Calculated properties

α-AlF3(11-20) surface, ligand transfer F* + TiCl4 → Cl* + TiFCl3, which hands Cl to a top Al atom (originally bonded to 5 F), periodic surface cell, 1.39 nm² in area | r2SCAN+rVV10 | Cl-Al separation at the saddle point (bond formed in the reaction) 2.23 Å | Ti-F separation at the saddle point (bond formed in the reaction) 1.97 Å | titanium-chlorine distance in the transition-state geometry, for the bond that breaks 2.82 Å | fluorine-aluminum distance in the transition-state geometry, for the bond that breaks 1.80 Å | lower bound on the magnitude of the transition-state imaginary frequency 37 1/cm